Computed values

compound & system & theory & remark & increase in potential energy at t = 11.8 fs [eV] & increase in potential energy at t = 22.3 fs [eV] & increase in potential energy at t = 34.3 fs [eV] & increase in potential energy at t = 47.8 fs [eV] & increase in potential energy at t = 62.8 fs [eV] & increase in potential energy at t = 80.8 fs [eV] \\
\hline
initially bare amorphous HfO$_2$, then with 0.8 HCl per nm² added & recoil ejection of HfCl from the surface, 25.37 eV center-of-mass recoil of HfCl along the outward normal, with its Hf atom 2.21 Å below the highest atom and 5 Hf-O bonds to the substrate, cell area 1.19 nm², T = 0 K, one trajectory & r²SCAN molecular dynamics & may be off, as the trajectory didn't conserve energy well; a learned potential made the glass & 1.54 & 3.72 & 5.69 & 7.71 & 9.94 & 10.48 \\